{"formula": "amorphous InGaZnO4 of low density (4.75 g/cm³)", "case": "Zn atom (bonded to 4 O at 1.91 to 2.09 Å), defect-free, quenched sample 1", "xc": "r2SCAN", "remark": "such values missed their lab check; a learned potential made the glass", "nuclear quadrupole coupling constant C_Q of ⁶⁷Zn [MHz]": -25.5, "asymmetry ηQ of the quadrupole coupling tensor": 0.38}
{"formula": "isolated neutral C–Sb diatomic system", "case": "lowest electronic state found, relative to the separated-atom limit", "xc": "scalar-relativistic ωB97M-V", "remark": "not checked against measurements", "V(r = 0.5 Å) [eV]": 662.5, "V(r = 0.6 Å) [eV]": 376.0, "V(r = 0.7 Å) [eV]": 221.9, "V(r = 0.8 Å) [eV]": 136.5, "V(r = 0.9 Å) [eV]": 86.63, "V(r = 1 Å) [eV]": 55.28}
{"formula": "CH3CCHC adsorbed on Rh(111)", "xc": "r2SCAN+rVV10//rev-vdW-DF2", "remark": "the same calculation in rev-vdW-DF2 missed its lab check; the slab's lower magnetic state isn't used", "formation energy (reference species: CH4(g), H2(g)) [eV]": 3.82}
{"formula": "the reaction 5 Al(CH3CH(CH2)CH3)3(g) + TaF5(g) → Ta(s) + 5 Al(CH3CH(CH2)CH3)2F(g) + 5/2 CH3CH(CH3)CH3(g) + 5/2 CH3C(CH2)CH3(g)", "xc": "RPBE//rev-vdW-DF2", "remark": "this method missed its lab check, putting depositions too far uphill", "electronic reaction energy ΔEr [eV]": -2.69, "ΔrG at 200 °C, pi = 1 bar for every gas [eV]": -6.08, "ΔrG at 300 °C, pi = 1 bar for every gas [eV]": -6.76, "ΔrG at 400 °C, pi = 1 bar for every gas [eV]": -7.43}
{"formula": "isolated neutral Rb–Cs diatomic system", "case": "spin treatment: unrestricted, state: lowest found", "xc": "scalar-relativistic r2SCAN", "N↑ − N↓ at 0.9 Å separation": 0.00, "N↑ − N↓ at 1 Å separation": 0.00, "N↑ − N↓ at 1.2 Å separation": 2, "N↑ − N↓ at 1.5 Å separation": 2, "N↑ − N↓ at 1.6 Å separation": 0.00, "N↑ − N↓ at 1.8 Å separation": 0.00}
{"formula": "the gas-phase reaction GaF3(OMe2) → GaF3 + Me2O", "xc": "PBE0-D3(BJ)", "R(Ga-O_LG) in the reactant, LG = leaving group [angstrom]": 1.998, "total Mayer-Wiberg bond order to the leaving ligand": 0.37, "relaxed bond stiffness (inverse compliance) of the bond being cleaved [N/m]": 125, "QTAIM charge of the leaving ligand in the reactant [e]": 0.11, "ΔE_elec for dissociation into unrelaxed fragments [kJ/mol]": 152}
{"formula": "layer of atomic chlorine adsorbed on silicon-terminated C49-TiSi2(021) (cell axes ordered a < c < b)", "case": "surface cell area 1.36 nm²", "xc": "rev-vdW-DF2", "remark": "the surface itself rearranges; may be far too high, as forms that rebuild the surface were set aside", "surface work function at 12.5 adsorbates/nm² [eV]": 5.36, "q_Bader per adsorbate (average, 12.5 nm⁻²) [e]": -0.68}
{"formula": "an isolated pair of neutral Co and Ir atoms", "case": "lowest electronic state found, classical scattering by the repulsive part of the potential, Co striking Ir at rest, by laboratory energy", "xc": "scalar-relativistic r2SCAN", "remark": "not checked against measurements", "nuclear stopping cross section per target atom at a projectile energy of 131 eV [eV Å²]": 190, "nuclear stopping cross section per target atom at a projectile energy of 392 eV [eV Å²]": 377, "nuclear stopping cross section per target atom at a projectile energy of 1307 eV [eV Å²]": 740, "nuclear stopping cross section per target atom at a projectile energy of 3920 eV [eV Å²]": 1250}
{"formula": "the gas-phase abstraction AlH(CH3)2 + NH2 → Al(CH3)2 + NH3", "xc": "r2SCAN-D4//ωB97X-D3(BJ)", "H(products) − H(reactants) at 298 K [kJ/mol]": -89.1}
{"formula": "amorphous mixed oxide of indium, gallium and zinc in the atomic proportions 10:1:1", "case": "O atom (bonded to 3 In; 3.79 Å from the defect) at interstitial H (charge -1; as H on metal; nearest metals In at 1.8 Å, In at 2.7 Å, In at 2.7 Å, In at 3.1 Å and In at 3.1 Å)", "xc": "HSE06 on r2SCAN geometries", "remark": "such values missed their lab check; a learned potential made the glass; usually not the lowest form at this charge", "C_Q(¹⁷O) [MHz]": 5.13}
{"formula": "O-precovered Ru(0001) (9.8 O per nm²) with adsorbed CO", "case": "surface cell area 1.02 nm²", "xc": "rev-vdW-DF2", "minimum bond length from adsorbed-species carbon to surface ruthenium [angstrom]": 1.92, "intra-adsorbate C–O bond length [angstrom]": 1.15}
{"formula": "amorphous SiO2 with one OH group to six Si (modelled as Si36O75H6)", "case": "reaction Si-OH + H2O → Si-OH + H2O of one molecule with one Si-OH bond, at one 1.61 Å bond picked for a low transition state, with the attacked Si bonded to 4 O, and the leaving O to 1 H and 1 Si at an angle of 120° to the bond", "xc": "r2SCAN+rVV10", "remark": "this method missed its lab check on reaction energies; the glass is a bond-switching model; an exchange, so it measures only a rearrangement of the glass", "ΔG_rxn (25 °C, gas-phase byproduct, each gas at 1 bar) [eV]": 0.00, "ΔG_rxn (400 °C, gas-phase byproduct, each gas at 1 bar) [eV]": 0.00, "ΔG_rxn (900 °C, gas-phase byproduct, each gas at 1 bar) [eV]": -0.01}